{"formula": "GaAs (F-43m) with Al on 6.25% of the Ga sites (1.4×10²¹ cm⁻³)", "case": "periodic array of neutral dopants, at the undoped r2SCAN lattice, no spin-orbit coupling", "xc": "LAK on r²SCAN geometries", "remark": "not checked against measurements", "energy shift of the top of the valence band on doping, with the cores of the host atoms lined up [eV]": -0.030, "unfolded weight at the valence band edge Ev [%]": 99, "aluminum character of the valence band edge [%]": 0.9, "shift of the conduction band minimum on doping, referenced to the host atomic cores [eV]": 0.064, "CBM spectral weight [%]": 98, "Al-projected weight of the conduction-band edge [%]": 1.3}
{"formula": "4H-silicon carbide", "case": "point defect V_C, 4H polytype, charge -1, spin 1/2, on the quasi-cubic site of C, about Cs symmetry, nucleus: C with 4 Si at 1.86 to 1.89 Å, 3.73 Å from the atom with the most spin, mean of 2 alike", "xc": "hybrid DFT (HSE06)", "A(¹³C) principal value (smallest in magnitude) [MHz]": 0.95, "principal ¹³C hyperfine coupling constant of intermediate magnitude [MHz]": 1.35, "largest-magnitude principal value of the ¹³C hyperfine tensor [MHz]": 4.24, "core polarisation term of the ¹³C isotropic HFCC [MHz]": -1.01}
{"formula": "TaN(001)/a-HfO2/TaN(001) stack", "case": "Hf atom (bonded to 7 O at 2.17 to 2.32 Å and 1 N at 2.39 Å; 2.7 Å into the amorphous HfO2 from the electrode's outer plane) in a stack", "xc": "DFT (r2SCAN)", "remark": "one small model of the interface", "ground-state Bader charge of Hf [e]": 2.32, "on-site electron population difference, core-hole state minus ground state, in bands within ~1 eV of EF": 0.04}
{"formula": "beta-Si3N4", "sg": "P63/m", "case": "Zn on Si's site, net spin 2 μB at charge 0 and 1 μB at charge -1", "xc": "hybrid DFT (HSE06)", "mass-weighted displacement ΔQ between charge states 0 and -1 [amu^½ Å]": 1.08, "largest shift in atomic position between the relaxed 0 and -1 charge states [Å]": 0.08}